Calculated properties

Task: estimate the ωB97X-D3(BJ) result for gaseous SiH3(OAc)⁻ (doublet, anion of: (acetato)silane) (remark: the ion is at best metastable).
Answer: smallest H–Si–O bond angle 91 °, largest H–Si–O bond angle 164 ° and θ_O-Si-O 73 °